Compound; System; Theory; Conduction-band effective mass [m0]
SnGeTe₂; 2D form, +4% biaxial strain in its plane; GLLB-SC; 0.30